Calculated properties

* Bi4V2O11 [P-1, #2]: r2SCAN average atomic basin volume of bismuth from Bader analysis 18.3 Å3, average atomic basin volume of vanadium from Bader analysis 7.4 Å3, average atomic basin volume of oxygen from Bader analysis 14.7 Å3
* La2IrCuGe4 [Amm2, #38]: r2SCAN average atomic basin volume of lanthanum from Bader analysis 22.1 Å3, average atomic basin volume of iridium from Bader analysis 22.7 Å3, average atomic basin volume of copper from Bader analysis 15.2 Å3, average atomic basin volume of germanium from Bader analysis 20.5 Å3
* CsTlBr4 [P2_12_12_1, #19]: r²SCAN+rVV10 average atomic basin volume of cesium from Bader analysis 39.3 Å3, average atomic basin volume of thallium from Bader analysis 23.3 Å3, average atomic basin volume of bromine from Bader analysis 39.1 Å3
* TaMo2Cr [P4mm, #99]: r2SCAN average atomic basin volume of tantalum from Bader analysis 15.6 Å3, average atomic basin volume of molybdenum from Bader analysis 16.2 Å3, average atomic basin volume of chromium from Bader analysis 12.7 Å3
* Ca3PdIn3Ge2 [P-62m, #189]: r2SCAN average atomic basin volume of calcium from Bader analysis 14.3 Å3, average atomic basin volume of palladium from Bader analysis 25.6 Å3, average atomic basin volume of indium from Bader analysis 25.0 Å3, average atomic basin volume of germanium from Bader analysis 31.6 Å3
* ScFeRh2 [P4/mmm, #123]: r2SCAN average atomic basin volume of scandium from Bader analysis 9.3 Å3, average atomic basin volume of iron from Bader analysis 11.7 Å3, average atomic basin volume of rhodium from Bader analysis 19.1 Å3
* CsHgNbCl6 [P312, #149]: r²SCAN+rVV10 average atomic basin volume of cesium from Bader analysis 38.9 Å3, average atomic basin volume of mercury from Bader analysis 39.5 Å3, average atomic basin volume of niobium from Bader analysis 11.0 Å3, average atomic basin volume of chlorine from Bader analysis 31.8 Å3
* PtGa2I4Cl4 [C2/m]: r²SCAN+rVV10 average atomic basin volume of platinum from Bader analysis 23.9 Å3, average atomic basin volume of gallium from Bader analysis 13.0 Å3, average atomic basin volume of iodine from Bader analysis 42.2 Å3, average atomic basin volume of chlorine from Bader analysis 34.3 Å3
* Ca2CuNSe [P4/mmm]: r2SCAN average atomic basin volume of calcium from Bader analysis 13.1 Å3, average atomic basin volume of copper from Bader analysis 16.4 Å3, average atomic basin volume of nitrogen from Bader analysis 15.0 Å3, average atomic basin volume of selenium from Bader analysis 33.6 Å3
* Ca2Ir2Si2B [C2/m]: r2SCAN average atomic basin volume of calcium from Bader analysis 13.2 Å3, average atomic basin volume of iridium from Bader analysis 26.1 Å3, average atomic basin volume of silicon from Bader analysis 17.2 Å3, average atomic basin volume of boron from Bader analysis 10.9 Å3
* TiNiGe [Pnma, #62]: r2SCAN average atomic basin volume of titanium from Bader analysis 10.3 Å3, average atomic basin volume of nickel from Bader analysis 13.2 Å3, average atomic basin volume of germanium from Bader analysis 17.6 Å3
* cubic RbMgF3: r2SCAN average atomic basin volume of rubidium from Bader analysis 20.8 Å3, average atomic basin volume of magnesium from Bader analysis 4.6 Å3, average atomic basin volume of fluorine from Bader analysis 13.8 Å3
* trigonal TmH3: r2SCAN average atomic basin volume of thulium from Bader analysis 13.4 Å3, average atomic basin volume of hydrogen from Bader analysis 7.4 Å3
* RbTh2(PO4)3 [C2/c]: r2SCAN average atomic basin volume of rubidium from Bader analysis 25.3 Å3, average atomic basin volume of thorium from Bader analysis 16.9 Å3, average atomic basin volume of phosphorus from Bader analysis 2.8 Å3, average atomic basin volume of oxygen from Bader analysis 14.9 Å3
* CaGa2O4 [Pbcm, #57]: r2SCAN average atomic basin volume of calcium from Bader analysis 11.2 Å3, average atomic basin volume of gallium from Bader analysis 8.6 Å3, average atomic basin volume of oxygen from Bader analysis 13.5 Å3
* BaCaCoF7 [P2/c, #13]: r²SCAN+U average atomic basin volume of barium from Bader analysis 23.5 Å3, average atomic basin volume of calcium from Bader analysis 11.3 Å3, average atomic basin volume of cobalt from Bader analysis 7.1 Å3, average atomic basin volume of fluorine from Bader analysis 13.9 Å3
* Ta6Nb3Mo [P21/m]: r2SCAN average atomic basin volume of tantalum from Bader analysis 18.0 Å3, average atomic basin volume of niobium from Bader analysis 17.1 Å3, average atomic basin volume of molybdenum from Bader analysis 18.5 Å3
* Ca3Pd2Zn4 [C2/m, #12]: r2SCAN average atomic basin volume of calcium from Bader analysis 14.4 Å3, average atomic basin volume of palladium from Bader analysis 27.7 Å3, average atomic basin volume of zinc from Bader analysis 22.3 Å3
* Mg2MnRhAs2 [Ibam, #72]: r2SCAN average atomic basin volume of magnesium from Bader analysis 6.2 Å3, average atomic basin volume of manganese from Bader analysis 12.5 Å3, average atomic basin volume of rhodium from Bader analysis 19.9 Å3, average atomic basin volume of arsenic from Bader analysis 28.7 Å3
* Ag5(PO4)Te [P4/nmm, #129]: r2SCAN average atomic basin volume of silver from Bader analysis 19.5 Å3, average atomic basin volume of phosphorus from Bader analysis 2.8 Å3, average atomic basin volume of oxygen from Bader analysis 13.1 Å3, average atomic basin volume of tellurium from Bader analysis 27.2 Å3
* KCrO3(IO3) [P21/c]: r²SCAN+rVV10 average atomic basin volume of potassium from Bader analysis 18.5 Å3, average atomic basin volume of chromium from Bader analysis 7.3 Å3, average atomic basin volume of iodine from Bader analysis 16.2 Å3, average atomic basin volume of oxygen from Bader analysis 15.9 Å3
* Tl3Sc3HfSe8 [R-3m, #166]: r²SCAN+rVV10 average atomic basin volume of thallium from Bader analysis 30.0 Å3, average atomic basin volume of scandium from Bader analysis 10.7 Å3, average atomic basin volume of hafnium from Bader analysis 13.3 Å3, average atomic basin volume of selenium from Bader analysis 32.6 Å3
* K2NaInSb2 [Cmce, #64]: r²SCAN+rVV10 average atomic basin volume of potassium from Bader analysis 24.7 Å3, average atomic basin volume of sodium from Bader analysis 10.1 Å3, average atomic basin volume of indium from Bader analysis 27.2 Å3, average atomic basin volume of antimony from Bader analysis 56.5 Å3
* Gd2IrO6 [P2_12_12_1, #19]: r2SCAN average atomic basin volume of gadolinium from Bader analysis 14.6 Å3, average atomic basin volume of iridium from Bader analysis 10.6 Å3, average atomic basin volume of oxygen from Bader analysis 13.5 Å3
* Co5Ni [C2/m]: r2SCAN average atomic basin volume of cobalt from Bader analysis 10.7 Å3, average atomic basin volume of nickel from Bader analysis 11.0 Å3
* K4Br2ClF [Imma, #74]: r²SCAN+rVV10 average atomic basin volume of potassium from Bader analysis 21.4 Å3, average atomic basin volume of bromine from Bader analysis 44.6 Å3, average atomic basin volume of chlorine from Bader analysis 36.7 Å3, average atomic basin volume of fluorine from Bader analysis 23.1 Å3
* Mg2Pd3In2 [R-3m, #166]: r2SCAN average atomic basin volume of magnesium from Bader analysis 7.0 Å3, average atomic basin volume of palladium from Bader analysis 25.6 Å3, average atomic basin volume of indium from Bader analysis 19.4 Å3
* Fe2RuRh9 [P4/mmm, #123]: r2SCAN average atomic basin volume of iron from Bader analysis 10.0 Å3, average atomic basin volume of ruthenium from Bader analysis 13.3 Å3, average atomic basin volume of rhodium from Bader analysis 14.4 Å3
* La2Ni3AuGa4 [P-4m2, #115]: r2SCAN average atomic basin volume of lanthanum from Bader analysis 21.3 Å3, average atomic basin volume of nickel from Bader analysis 16.6 Å3, average atomic basin volume of gold from Bader analysis 23.2 Å3, average atomic basin volume of gallium from Bader analysis 16.6 Å3
* LiLaIn2Br6 [P2_1/c, #14]: r²SCAN+rVV10 average atomic basin volume of lithium from Bader analysis 4.0 Å3, average atomic basin volume of lanthanum from Bader analysis 21.4 Å3, average atomic basin volume of indium from Bader analysis 30.5 Å3, average atomic basin volume of bromine from Bader analysis 38.5 Å3
* Ca2CeN2 [R-3m]: r²SCAN+rVV10 average atomic basin volume of calcium from Bader analysis 22.0 Å3, average atomic basin volume of cerium from Bader analysis 17.6 Å3, average atomic basin volume of nitrogen from Bader analysis 17.8 Å3
* FePd5Al2 [Pbam, #55]: r2SCAN average atomic basin volume of iron from Bader analysis 10.5 Å3, average atomic basin volume of palladium from Bader analysis 18.0 Å3, average atomic basin volume of aluminum from Bader analysis 6.9 Å3